Relaxed structures from a DFT study of these cases:
- a Ge dangling bond (backed by two Si and one Ge) with added F near the interface of SiO2 on relaxed Si0.5Ge0.5(001)
- a Ge dangling bond (backed by two Si and one Ge) near the interface of SiO2 on relaxed Si0.5Ge0.5(001)

They can include metastable forms and reference structures, such as a clean host or a free molecule. Learned potentials proposed many of the starting structures, and made any amorphous part.

A periodic cell (FGe47H3O72Si89, charge +2), relaxed in HSE06:
212
Lattice="11.1006 0 0 0 11.1006 0 0.0499 0.6202 30.3851" pbc="T T T"
O 10.308 5.688 0.166
O 10.954 0.398 0.33
Si 6.472 6.366 0.392
Ge 6.758 1.242 0.54
Ge 1.61 7.234 0.489
O 3.659 10.872 0.545
Si 4.638 4.764 0.601
O 6.051 7.958 0.622
Si 0.944 1.531 0.776
Si 9.967 10.272 0.783
Si 9.372 4.638 0.961
Si 2.715 0.343 1.865
Ge 5.623 2.995 1.904
Si 2.856 5.701 1.883
Ge 0.133 8.598 1.93
Si 8.279 0.128 2.059
Ge 10.901 3.126 2.102
Si 7.928 5.985 2.334
Si 6.1 8.016 2.3
Ge 4.145 1.625 3.297
Si 1.448 4.377 3.328
Si 1.557 9.905 3.315
Ge 4.191 7.062 3.372
Ge 9.755 7.247 3.379
Ge 9.605 1.592 3.464
Si 6.929 4.251 3.523
Si 7.053 9.826 3.452
Ge 0.056 0.133 4.707
Ge 5.525 0.14 4.71
Si 2.787 2.998 4.732
Ge 0.034 5.735 4.725
Si 2.861 8.551 4.746
Si 8.328 2.972 4.894
Ge 5.487 5.613 4.867
Si 8.423 8.553 4.872
Ge 1.439 1.569 6.117
Ge 6.997 7.084 6.146
Ge 1.449 7.152 6.124
Ge 6.947 1.525 6.176
Si 4.081 4.298 6.229
Si 9.735 4.367 6.161
Si 4.168 9.896 6.152
Si 9.768 9.923 6.199
Ge 0.039 2.986 7.526
Si 2.747 5.71 7.549
Si 8.357 5.694 7.547
Ge 5.588 8.537 7.525
Si 2.791 11.25 7.524
Si 8.357 11.252 7.545
Ge 5.542 2.95 7.574
Ge 0.053 8.542 7.57
Ge 9.722 1.566 8.918
Si 1.42 4.341 8.936
Si 6.996 4.323 8.922
Ge 4.152 7.115 8.9
Ge 9.705 7.112 8.932
Si 1.464 9.897 8.947
Si 6.998 9.891 8.916
Ge 4.137 1.536 8.952
Si 2.79 2.986 10.304
Si 8.364 2.968 10.298
Ge 5.564 5.695 10.286
Ge 11.099 5.673 10.319
Si 2.814 8.517 10.314
Si 8.327 8.527 10.293
Ge 5.591 11.241 10.323
Ge 0.04 11.258 10.324
Ge 1.454 1.597 11.723
Ge 7.014 1.581 11.709
Si 4.154 4.339 11.678
Si 9.696 4.307 11.708
Ge 1.444 7.073 11.683
Ge 6.965 7.116 11.688
Si 4.181 9.871 11.688
Si 9.69 9.877 11.654
Si 8.313 5.671 13.04
Ge 11.073 8.479 13.001
Si 2.853 11.26 13.044
Ge 0.031 3.005 13.133
Ge 5.604 3.048 13.068
Si 2.78 5.641 13.091
Ge 5.541 8.502 13.108
Si 8.376 11.238 13.067
Si 1.398 9.878 14.274
Ge 4.262 1.577 14.432
Ge 9.71 6.998 14.418
Si 7.035 9.843 14.421
Ge 9.703 1.572 14.483
Si 6.943 4.447 14.519
Ge 4.075 7.081 14.485
Si 1.459 4.32 14.574
Si 2.62 8.516 15.731
Si 8.326 3.035 15.809
Si 8.386 8.456 15.768
Ge 0.083 11.209 15.764
Ge 5.718 11.239 15.81
Si 2.826 2.862 15.891
Ge 0.053 5.736 15.966
Ge 5.519 5.827 15.969
Si 10.191 9.401 16.942
Ge 3.751 10.252 16.858
Si 2.012 0.842 16.956
Si 0.829 7.752 17.093
Si 7.132 1.562 17.153
Si 4.219 4.249 17.243
Ge 9.837 4.141 17.329
Si 6.965 7.3 17.27
H 10.832 3.064 17.783
O 8.357 0.915 18.057
O 7.664 6.176 18.2
O 6.389 8.432 18.314
H 3.945 9.868 18.319
Si 5.482 2.619 18.404
O 3.274 5.059 18.355
O 9.785 9.834 18.478
O 1.815 0.739 18.609
O 1.038 7.647 18.737
O 4.31 1.537 18.788
Si 8.809 5.437 19.062
Si 8.901 10.989 19.18
Si 2.877 1.538 19.535
O 0.879 5.183 19.52
O 2.22 2.991 19.607
Si 2.358 4.569 19.602
O 9.831 6.577 19.611
O 6.138 3.092 19.805
Si 0.329 6.674 19.819
Si 6.553 9.079 19.79
O 7.581 10.316 19.831
O 9.839 0.651 20.273
O 8.099 4.736 20.344
O 5.104 9.597 20.319
Si 6.663 4.186 20.848
O 5.56 5.363 20.92
O 7.07 7.969 20.869
O 3.145 1.003 21.018
O 2.976 4.977 21.026
O 3.886 7.397 21.07
O 0.67 7.124 21.327
Si 4.307 8.882 21.54
Si 4.18 5.886 21.551
Si 10.399 11.377 21.748
O 3.004 9.7 21.995
O 9.899 9.865 21.988
O 0.896 11.383 22.013
Si 2.492 11.225 22.188
O 6.816 3.444 22.263
Si 6.823 7.957 22.469
O 9.731 1.25 22.838
O 5.395 8.692 22.751
Si 0.518 6.893 22.91
O 6.839 6.448 23.036
O 4.17 5.792 23.167
O 11.012 5.444 23.28
O 7.976 8.701 23.276
Si 9.517 9.096 23.338
O 10.572 7.922 23.549
O 3.042 0.606 23.634
O 1.933 7.068 23.66
Si 6.5 3.027 23.779
O 5.094 2.254 23.926
O 9.692 3.468 24.126
Si 9.209 1.957 24.177
O 7.601 1.955 24.266
Si 3.176 6.306 24.329
Si 10.068 4.962 24.49
Si 7.145 5.892 24.521
O 9.594 10.014 24.632
Si 3.982 1.38 24.686
O 6.54 4.394 24.668
O 8.742 5.854 24.707
O 2.713 5.021 25.183
O 3.923 7.34 25.321
O 9.777 1.288 25.543
O 3.044 2.416 25.491
O 6.513 6.921 25.616
Si 10.13 10.852 25.849
O 4.65 11.476 25.801
O 10.865 4.993 25.898
O 0.632 10.671 26.02
Si 3.104 3.85 26.196
Si 5.175 7.507 26.318
O 5.247 9.07 26.781
O 4.55 4.105 26.882
Si 4.455 10.453 27.033
O 9.442 10.294 27.214
O 2.887 10.206 27.28
O 2.1 3.839 27.445
Si 1.433 10.862 27.405
Si 10.575 4.899 27.463
O 4.958 6.613 27.662
O 1.47 1.323 27.763
O 9.051 5.36 27.784
O 10.792 3.394 28.059
Si 5.082 5.05 28.058
O 0.469 5.928 28.237
Si 1.196 2.813 28.267
O 6.612 4.569 28.31
Si 10.133 9.692 28.533
O 4.979 11.119 28.494
O 10.16 8.085 28.634
O 0.602 10.12 28.581
Si 7.911 5.298 28.897
Si 0.068 7.028 29.338
O 7.412 6.774 29.43
O 4.291 4.871 29.471
H 7.483 2.212 29.603
O 1.609 2.852 29.832
O 9.346 10.289 29.812
Si 5.005 11.595 30.011
O 8.479 4.515 30.22
F 2.958 8.865 30.247

A periodic cell (FGe47H3O72Si89, charge +1, net moment 1 μB), relaxed in HSE06:
212
Lattice="11.1006 0 0 0 11.1006 0 0.0499 0.6202 30.3851" pbc="T T T"
O 10.354 5.611 0.124
O 10.969 0.373 0.335
Si 6.547 6.344 0.442
Ge 6.761 1.255 0.548
Ge 1.604 7.232 0.496
Si 4.663 4.796 0.605
O 3.703 10.802 0.587
O 6.108 7.937 0.657
Si 0.994 1.472 0.788
Si 9.963 10.266 0.799
Si 9.429 4.548 0.939
Si 2.735 0.299 1.877
Ge 5.606 3.005 1.912
Si 2.858 5.71 1.887
Ge 0.117 8.583 1.947
Si 8.278 0.148 2.069
Ge 10.965 3.082 2.076
Si 8.017 5.88 2.256
Si 6.061 8.075 2.335
Ge 4.125 1.636 3.301
Si 1.44 4.392 3.327
Si 1.532 9.907 3.331
Ge 4.149 7.107 3.37
Ge 9.701 7.231 3.358
Ge 9.611 1.614 3.458
Si 6.924 4.271 3.52
Si 7.003 9.882 3.451
Ge 0.032 0.145 4.712
Ge 5.515 0.183 4.723
Si 2.773 3.018 4.732
Ge 0.013 5.753 4.714
Ge 5.466 5.645 4.83
Si 2.825 8.557 4.761
Si 8.387 8.578 4.833
Si 8.318 2.989 4.886
Ge 1.429 1.578 6.112
Ge 1.428 7.149 6.132
Ge 6.98 7.101 6.122
Si 4.155 9.912 6.147
Ge 6.945 1.547 6.186
Si 4.087 4.315 6.216
Si 9.726 4.38 6.156
Si 9.747 9.917 6.186
Si 2.781 0.158 7.521
Si 8.35 0.154 7.54
Ge 0.029 2.996 7.52
Si 2.744 5.713 7.543
Si 8.339 5.709 7.53
Ge 5.579 8.546 7.512
Ge 5.54 2.97 7.573
Ge 0.034 8.546 7.566
Ge 4.128 1.55 8.944
Ge 9.711 1.573 8.911
Si 1.414 4.347 8.931
Si 6.985 4.343 8.921
Ge 4.144 7.128 8.891
Ge 9.685 7.119 8.926
Si 1.449 9.906 8.941
Si 6.985 9.899 8.911
Si 2.783 2.994 10.302
Si 8.355 2.978 10.29
Ge 5.553 5.709 10.283
Ge 11.087 5.681 10.31
Si 2.803 8.525 10.306
Si 8.313 8.536 10.292
Ge 0.029 11.267 10.32
Ge 5.579 11.251 10.315
Si 9.68 9.885 11.65
Ge 1.446 1.603 11.72
Ge 7.005 1.589 11.702
Si 4.145 4.35 11.675
Si 9.688 4.314 11.703
Ge 1.434 7.08 11.676
Ge 6.954 7.123 11.688
Si 4.171 9.88 11.682
Si 8.305 5.676 13.037
Ge 11.065 8.486 12.996
Si 2.844 11.266 13.042
Ge 0.024 3.011 13.129
Ge 5.596 3.055 13.064
Si 2.77 5.649 13.088
Ge 5.531 8.511 13.105
Si 8.366 11.245 13.063
Si 1.39 9.884 14.273
Ge 4.255 1.584 14.429
Ge 9.704 7.005 14.413
Si 7.027 9.848 14.419
Ge 9.697 1.577 14.479
Si 6.935 4.45 14.517
Ge 4.067 7.088 14.482
Si 1.452 4.325 14.572
Si 2.612 8.521 15.732
Si 8.317 3.036 15.807
Si 8.378 8.459 15.765
Ge 0.077 11.215 15.764
Ge 5.711 11.244 15.81
Si 2.819 2.867 15.892
Ge 0.046 5.742 15.963
Ge 5.511 5.832 15.967
Si 10.186 9.403 16.939
Ge 3.744 10.257 16.859
Si 2.005 0.847 16.959
Si 0.822 7.754 17.093
Si 7.128 1.562 17.154
Si 4.214 4.251 17.244
Ge 9.828 4.147 17.324
Si 6.96 7.302 17.268
H 10.822 3.072 17.786
O 8.35 0.919 18.07
O 7.656 6.182 18.209
O 6.385 8.436 18.314
H 3.936 9.873 18.32
Si 5.479 2.621 18.401
O 3.271 5.054 18.366
O 9.779 9.833 18.477
O 1.811 0.743 18.616
O 1.032 7.647 18.74
O 4.305 1.543 18.794
Si 8.804 5.438 19.062
Si 8.899 10.987 19.183
Si 2.874 1.538 19.543
O 0.876 5.183 19.527
O 2.214 2.989 19.628
Si 2.354 4.567 19.611
O 9.827 6.576 19.617
O 6.141 3.089 19.803
Si 0.324 6.674 19.822
Si 6.553 9.075 19.792
O 7.582 10.311 19.84
O 9.844 0.64 20.278
O 8.097 4.735 20.347
O 5.106 9.594 20.327
Si 6.662 4.179 20.85
O 5.555 5.352 20.922
O 7.07 7.959 20.865
O 3.148 0.996 21.023
O 2.969 4.98 21.036
O 3.892 7.393 21.081
O 0.664 7.127 21.33
Si 4.18 5.88 21.561
Si 4.315 8.877 21.55
Si 10.407 11.365 21.752
O 3.013 9.696 22.008
O 9.912 9.852 21.991
O 0.904 11.376 22.02
Si 2.5 11.222 22.2
O 6.814 3.431 22.262
Si 6.832 7.942 22.467
O 9.734 1.235 22.84
O 5.408 8.685 22.755
Si 0.523 6.887 22.914
O 6.847 6.433 23.028
O 4.177 5.78 23.175
O 11.012 5.439 23.275
O 7.99 8.681 23.269
Si 9.527 9.088 23.346
O 3.053 0.602 23.644
O 10.59 7.922 23.565
O 1.942 7.054 23.655
Si 6.505 3.017 23.783
O 5.101 2.245 23.931
O 9.683 3.46 24.1
Si 9.213 1.945 24.178
O 7.605 1.941 24.265
Si 3.183 6.298 24.339
Si 10.072 4.947 24.487
Si 7.152 5.887 24.521
O 9.582 10.014 24.633
Si 3.989 1.377 24.703
O 6.551 4.386 24.666
O 8.751 5.848 24.701
O 2.717 5.019 25.196
O 3.93 7.342 25.316
O 9.787 1.281 25.542
O 3.049 2.421 25.491
O 6.518 6.927 25.599
O 4.658 11.479 25.821
O 10.873 4.953 25.886
Si 10.132 10.841 25.857
O 0.633 10.647 26.013
Si 3.114 3.849 26.213
Si 5.182 7.505 26.319
O 5.249 9.068 26.776
O 4.561 4.103 26.884
Si 4.463 10.451 27.056
O 9.444 10.285 27.218
O 2.89 10.213 27.281
Si 1.429 10.856 27.403
O 2.113 3.83 27.459
Si 10.587 4.906 27.458
O 4.971 6.603 27.65
O 1.443 1.324 27.729
O 9.061 5.363 27.76
O 10.809 3.411 28.08
Si 5.106 5.044 28.066
O 0.488 5.965 28.178
Si 1.203 2.805 28.28
O 6.634 4.55 28.283
Si 10.131 9.687 28.548
O 4.991 11.094 28.517
O 0.601 10.115 28.577
O 10.155 8.082 28.654
Si 7.931 5.278 28.892
Si 0.082 7.017 29.33
O 7.414 6.741 29.419
O 4.315 4.876 29.475
H 7.463 2.214 29.596
O 1.641 2.803 29.832
O 9.344 10.298 29.816
Si 5.044 11.544 30.051
O 8.522 4.455 30.174
F 2.939 8.867 30.228
